We ran DFT (r2SCAN) on La3Ni3Sb4 (I-43d) and found that its net magnetization is 0.00 μB/atom. When the (101) surface of TiMnFe2Ni4Sb4 (P-42m) is calculated with DFT (r2SCAN) (remark: on the TiFeNi2Sb2 side of (101), N next to Ni and Ti, H to Fe and Ni), the dissociation barrier of adsorbed NH3 (r2SCAN) is 0.77 eV and the energy of the NH3 dissociation transition state with the r2SCAN functional is -0.61 eV. We ran DFT (r2SCAN) on Sr2Ca3LaCu2Zn4Si6 (C2/m) and found that its net magnetization is 0.00 μB/atom. When CaHg2O2 (C2/m) is calculated with DFT (r2SCAN), the shear modulus is 21.6 GPa and the Young's modulus E is 56.9 GPa. We ran DFT (r2SCAN) on FrMgSb (P4/nmm) and found that its volumetric mass density is 5.38 g/cc and its formation energy with respect to competing phases is -127 meV per atom. When barium disilicide (P4_332) is calculated with HSE06 with spin-orbit coupling, the Eg,dir − Eg (HSE06+SOC) is 0.00 eV and the SOC-induced band gap narrowing (HSE06) is 0.01 eV. When Nb2ReRuAu2 (P4mm) is calculated with DFT (r2SCAN) (remark: the magnetic order is undecided), the largest local moment is 0.32 μ_B, the saturation magnetisation μ_0M_s is 0.07 T, the magnitude of the spin polarisation P at the Fermi energy is 2 % and the energy gain of the FM state over the most stable alternative spin configuration is 1 meV per magnetic atom. When Ca3Mg5S8 (R-3m) is calculated with DFT (r2SCAN), the net magnetization is 0.00 μB/atom. We ran r2SCAN+rVV10 on Co2Sn3Te3 (R-3) and found that its incompressibility is 84 GPa. When CsSn3Se6 (P-31m) is calculated with r2SCAN+rVV10, the net magnetization is 0.00 μB/atom. When BiIn2O3F3 (P-1) is calculated with DFT (r2SCAN), the incompressibility is 110 GPa. We ran DFT (r2SCAN) on KSrPaZrO6 (P21) and found that its energy gain on self-trapping of an excess electron is 0.93 eV, its electron polaron level below the CBM is 1.88 eV and its self-trapping energy EST of an electron polaron on a metal or metalloid atom is 0.93 eV.